First-principles data

According to vdW-DF3-opt1, the V2MoAu (1 1 0) surface in No. 123 (6.6 Å thin film) has an electronic density of states near the Fermi level (within about 0.2 eV) of 1.200 states/eV per atom.
At the r2SCAN+SOC level, the Ti2TaMo3 (1 1 0) surface in No. 99 (8.9 Å thin film) shows an electronic density of states near the Fermi level (within about 0.2 eV) of 0.931 states/eV per atom.
According to optB86b-vdW, a film, in (010) orientation, of WSi2C3 (ca. 14 Å thick, in the ordered crystal's own setting) has an electronic density of states near the Fermi level (within about 0.2 eV) of 0.322 states/eV per atom.
According to DFT (r2SCAN), the NiAgCu2 (11-20) surface in No. 166 (7.9 Å thin film) has an electronic density of states near the Fermi level (within about 0.2 eV) of 0.498 states/eV per atom, a spin polarization near the Fermi level of -17.69 % and a maximum site-projected spin moment of 0.616 Bohr magnetons.
At the hybrid DFT (HSE06) level, BaMgCuAs2 in No. 119 shows an electronic density of states near the Fermi level (within about 0.2 eV) of 0.387 states/eV per atom.
According to optB88-vdW, the La3Ni3Ge2 (0 1 0) surface in No. 63 (10.3 Å thin film) has an electronic density of states near the Fermi level (within about 0.2 eV) of 0.730 states/eV per atom.
According to optB86b-vdW, a film, in (101) orientation, of PdAuAl4 (around 14 Å thick, {111} surface in the parent cubic setting, substitutional Ga on the outermost Al sites) (remark: doubtful) has an electronic density of states near the Fermi level (within about 0.2 eV) of 0.435 states/eV per atom.
According to r2SCAN+rVV10, the (100) surface of ZrMo4 in I4/m (3.6 Å film) has an electronic density of states near the Fermi level (within about 0.2 eV) of 1.043 states/eV per atom.
At the DFT (r2SCAN) level, the Pt6NiZn2 (0 1 0) surface in No. 69 (11.2 Å thin film) shows an electronic density of states near the Fermi level (within about 0.2 eV) of 0.723 states/eV per atom, a spin polarization near the Fermi level of -34.32 % and a maximum site-projected spin moment of 1.104 Bohr magnetons.
At the hybrid DFT (HSE06) level, the Ta2NbP3 (10-10) surface in No. 155 (8.2 Å thin film) (remark: doubtful: the average over energy may be far from the value at the Fermi level itself, and can even change the other way) shows an electronic density of states near the Fermi level (within about 0.2 eV) of 0.204 states/eV per atom.
At the r2SCAN+SOC level, the ZrWMoN2 (0 1 0) surface in No. 9 (10.4 Å thin film) shows an electronic density of states near the Fermi level (within about 0.2 eV) of 0.429 states/eV per atom.
According to DFT (PBEsol), the CaPtGa2 (0 1 0) surface in No. 63 (15.1 Å thin film) has an electronic density of states near the Fermi level (within about 0.2 eV) of 0.527 states/eV per atom.